Calculated properties

With B3LYP-D4/C-PCM, we obtain for the breaking of the silicon-silicon bond in SiH₂(OH)-SiH₂OH (a molecular model of silicon) by liquid water (3 further explicit waters, in pure water, associative path) (remark: this method missed its lab check) a Gibbs energy change at 25 °C on going from the structure at the foot of the ωB97M-V barrier to the one at its top of 112.3 kJ mol⁻¹.

Calculations on the SiF₃-CH₃ + H₂SO₅ reaction in water (Si–C bond oxidation, low-k OSG cluster model) (3 further explicit waters, etchant at 1 mol/L, its parts already together, multistep oxidation) with B3LYP-D4/C-PCM (remark: this method missed its lab check; B3LYP-D4 and ωB97M-V disagree, so the saddle may be misplaced) yield a Gibbs energy change at 25 °C on going from the structure at the foot of the ωB97M-V barrier to the one at its top of 124.9 kJ mol⁻¹.

With B3LYP-D4/C-PCM, we obtain for SiGe etching in water (cluster SiH₂(GeH₃)-GeH₃, Si-Ge bond broken by 2 HF) (3 further explicit waters, etchant at 1 mol/L, its parts already together, direct path with no adduct) (remark: this method missed its lab check; ωB97M-V's barriers for Ge and SiGe are far above those from measured etch rates) a Gibbs energy change at 25 °C on going from the structure at the foot of the ωB97M-V barrier to the one at its top of 123.2 kJ mol⁻¹.

With B3LYP-D4/C-PCM, we obtain for the aqueous cleavage of the Ge-Ge bond of GeH2(GeH3)-GeH3 (a cluster model of germanium) by water (helped by F⁻) (3 further explicit waters, etchant at 1 mol/L, direct path with no adduct) (remark: this method missed its lab check; ωB97M-V's barriers for Ge and SiGe are far above those from measured etch rates) a Gibbs energy change at 25 °C on going from the structure at the foot of the ωB97M-V barrier to the one at its top of 154.3 kJ mol⁻¹.

Calculations on the aqueous cleavage of the Ge-F bond of Ge(OH)3-F by HCl (3 further explicit waters, etchant at 1 mol/L, its parts already together, associative path) with B3LYP-D4/C-PCM (remark: this method missed its lab check) yield a Gibbs energy change at 25 °C on going from the structure at the foot of the ωB97M-V barrier to the one at its top of 21.4 kJ mol⁻¹.

Calculations on H₃PO₄-mediated Si–O bond hydrolysis in Si(OSiH₃)₂Cl–OSiH₃ (SiO₂ cluster model) in water (3 further explicit waters, etchant at 1 mol/L, associative path) with B3LYP-D4/C-PCM (remark: this method missed its lab check) yield a Gibbs energy change at 25 °C on going from the structure at the foot of the ωB97M-V barrier to the one at its top of 89.7 kJ mol⁻¹.

Calculations on Ge-Ge bond cleavage by F⁻ in the germanium cluster model GeH₂(GeH₃)-GeH₃ in water (3 further explicit waters, etchant at 1 mol/L, direct path with no adduct) with B3LYP-D4/C-PCM (remark: this method missed its lab check; ωB97M-V's barriers for Ge and SiGe are far above those from measured etch rates) yield a Gibbs energy change at 25 °C on going from the structure at the foot of the ωB97M-V barrier to the one at its top of 166.3 kJ mol⁻¹.

Calculations on the aqueous cleavage of the Si-O bond of Si(C2H5)(OH)2-OSiH3 (a cluster model of a low-k film or a silane's monolayer) by HF2⁻ (3 further explicit waters, etchant at 1 mol/L, associative path) with B3LYP-D4/C-PCM (remark: this method missed its lab check; a lower path may exist) yield a Gibbs energy change at 25 °C on going from the structure at the foot of the ωB97M-V barrier to the one at its top of 72.3 kJ mol⁻¹.

Calculations on Ge–H bond breaking by F⁻ attack on Ge(SiH₃)(OH)₂-H in water (cluster model for SiGe) (3 further explicit waters, etchant at 1 mol/L, associative path) with B3LYP-D4/C-PCM (remark: this method missed its lab check; ωB97M-V's barriers for Ge and SiGe are far above those from measured etch rates) yield a Gibbs energy change at 25 °C on going from the structure at the foot of the ωB97M-V barrier to the one at its top of 143.2 kJ mol⁻¹.

With B3LYP-D4/C-PCM, we obtain for Si-Si scission by OH⁻(aq) (Si model cluster: Si(SiH₃)₂(OH)-SiH₃) (3 further explicit waters, etchant at 1 mol/L, associative path) (remark: this method missed its lab check) a Gibbs energy change at 25 °C on going from the structure at the foot of the ωB97M-V barrier to the one at its top of 61.9 kJ mol⁻¹.

Calculations on the aqueous cleavage of the In-O bond of In(OH)2(H2O)-OZn(OH)(H2O)2 (a cluster model of an oxide of In, Ga, Zn or Sn, such as IGZO or ITO) by water (3 further explicit waters, in pure water, hydrolysis) with B3LYP-D4/C-PCM (remark: this method missed its lab check; the metal has fewer neighbors than in many solids, so may react far more easily than its film; the metal may hold too few waters; ωB97M-V's barriers on metals are below measured ones; forms with a further bridge, which can be much lower, were left out) yield a Gibbs energy change at 25 °C on going from the structure at the foot of the ωB97M-V barrier to the one at its top of 39.5 kJ mol⁻¹.

Calculations on the aqueous cleavage of the Si-Si bond of Si(NH2)3-SiH3 (a cluster model of silicon-rich nitride) by HF (3 further explicit waters, etchant at 1 mol/L, associative path) with B3LYP-D4/C-PCM (remark: this method missed its lab check; probably overstates the barrier, as another protonated group would leave first) yield a Gibbs energy change at 25 °C on going from the structure at the foot of the ωB97M-V barrier to the one at its top of 51.9 kJ mol⁻¹.